DFT results

We ran r²SCAN on Mg4Pd2GeSi (P-6m2) and found that its Drude plasma frequency is 4.74 eV, its Fermi-surface rms average of vF is 7.21 ×10⁵ m/s, its ρ0 × λ is 18.0 ×10⁻¹⁶ Ω m², its lowest free-carrier plasma energy is 2.74 eV, its maximum plasma frequency is 5.47 eV and its ρλ along the most favorable axis is 14.2 ×10⁻¹⁶ Ω m².

When Sr5IrSnN2 (#123) is calculated with r2SCAN+rVV10, the Drude plasma frequency is 0.91 eV, the Fermi-surface rms average of vF is 2.36 ×10⁵ m/s, the ρ0 × λ is 157 ×10⁻¹⁶ Ω m², the lowest free-carrier plasma energy is 0.16 eV, the maximum plasma frequency is 1.11 eV and the ρλ along the most favorable axis is 107 ×10⁻¹⁶ Ω m².

We ran r2SCAN+rVV10 on TaTe3 (#11) and found that its Drude plasma frequency is 1.50 eV, its Fermi-surface rms average of vF is 3.36 ×10⁵ m/s, its ρ0 × λ is 79.4 ×10⁻¹⁶ Ω m², its lowest free-carrier plasma energy is 0.95 eV, its maximum plasma frequency is 2.14 eV and its ρλ along the most favorable axis is 45.0 ×10⁻¹⁶ Ω m².

When Sr2Pd3AuAl4 (#115) is calculated with r²SCAN, the Drude plasma frequency is 4.77 eV, the Fermi-surface rms average of vF is 5.87 ×10⁵ m/s, the ρ0 × λ is 13.6 ×10⁻¹⁶ Ω m², the lowest free-carrier plasma energy is 3.83 eV, the maximum plasma frequency is 5.17 eV and the ρλ along the most favorable axis is 11.1 ×10⁻¹⁶ Ω m².

We ran r²SCAN on Sr2MgPt3Sb4 (P-4m2) and found that its Drude plasma frequency is 3.73 eV, its Fermi-surface rms average of vF is 6.93 ×10⁵ m/s, its ρ0 × λ is 25.3 ×10⁻¹⁶ Ω m², its lowest free-carrier plasma energy is 2.65 eV, its maximum plasma frequency is 4.17 eV and its ρλ along the most favorable axis is 20.6 ×10⁻¹⁶ Ω m².

We ran r²SCAN on Ca4RhAu2 (#166) and found that its Drude plasma frequency is 3.14 eV, its Fermi-surface rms average of vF is 4.95 ×10⁵ m/s, its ρ0 × λ is 25.2 ×10⁻¹⁶ Ω m², its lowest free-carrier plasma energy is 3.03 eV, its maximum plasma frequency is 3.35 eV and its ρλ along the most favorable axis is 22.9 ×10⁻¹⁶ Ω m².

We ran r²SCAN on Pd3Pt2Sn2 (#12) and found that its Drude plasma frequency is 5.84 eV, its Fermi-surface rms average of vF is 7.72 ×10⁵ m/s, its ρ0 × λ is 11.4 ×10⁻¹⁶ Ω m², its lowest free-carrier plasma energy is 5.04 eV, its maximum plasma frequency is 6.46 eV and its ρλ along the most favorable axis is 9.44 ×10⁻¹⁶ Ω m².

We ran r²SCAN on Pd5Au2Zn (#139) and found that its Drude plasma frequency is 5.26 eV, its Fermi-surface rms average of vF is 4.90 ×10⁵ m/s, its ρ0 × λ is 10.1 ×10⁻¹⁶ Ω m², its lowest free-carrier plasma energy is 4.78 eV, its maximum plasma frequency is 5.49 eV and its ρλ along the most favorable axis is 9.02 ×10⁻¹⁶ Ω m².

We ran r²SCAN on Pt12AgIn3 (P4/mmm) and found that its Drude plasma frequency is 4.05 eV, its Fermi-surface rms average of vF is 3.21 ×10⁵ m/s, its ρ0 × λ is 10.7 ×10⁻¹⁶ Ω m², its lowest free-carrier plasma energy is 3.45 eV, its maximum plasma frequency is 4.33 eV and its ρλ along the most favorable axis is 9.41 ×10⁻¹⁶ Ω m².

We ran r²SCAN on Ti3CSbN (P-3m1) and found that its Drude plasma frequency is 4.82 eV, its Fermi-surface rms average of vF is 4.61 ×10⁵ m/s, its ρ0 × λ is 10.4 ×10⁻¹⁶ Ω m², its lowest free-carrier plasma energy is 3.46 eV, its maximum plasma frequency is 5.37 eV and its ρλ along the most favorable axis is 8.40 ×10⁻¹⁶ Ω m².

We ran r2SCAN+rVV10 on Sr2PtAs3 (#69) and found that its Drude plasma frequency is 3.08 eV, its Fermi-surface rms average of vF is 5.28 ×10⁵ m/s, its ρ0 × λ is 30.1 ×10⁻¹⁶ Ω m², its lowest free-carrier plasma energy is 1.43 eV, its maximum plasma frequency is 4.60 eV and its ρλ along the most favorable axis is 15.3 ×10⁻¹⁶ Ω m².

We ran r²SCAN on Sr3MgPt3 (#63) and found that its Drude plasma frequency is 3.19 eV, its Fermi-surface rms average of vF is 4.96 ×10⁵ m/s, its ρ0 × λ is 25.5 ×10⁻¹⁶ Ω m², its lowest free-carrier plasma energy is 2.85 eV, its maximum plasma frequency is 3.39 eV and its ρλ along the most favorable axis is 22.0 ×10⁻¹⁶ Ω m².